DFT results

formula, case, method, remark, average ICOHP of the Br-Si bonds for added Br coordinated to 1 Si [eV], ICOBI-derived mean bond order of Br–Si bonds formed by added Br having 1 Si in the first coordination shell
"bare buckled-dimer Si(100), p(2×2) cell, following HBr adsorption to 6.8 × 10¹⁴ molecules cm⁻²", 1.18 nm² surface cell, r2SCAN+rVV10, "a rebuilt layer, which a real surface needn't reach; from a provisional projection", -6.38, 0.91
originally adsorbate-free β-Si3N4(10-10) with 1.5 × 10¹⁴ N atoms/cm² each replaced by 3 Br, 1.32 nm² surface cell, r2SCAN+rVV10, "a rebuilt layer, which a real surface needn't reach; from a provisional projection", -7.27, 0.95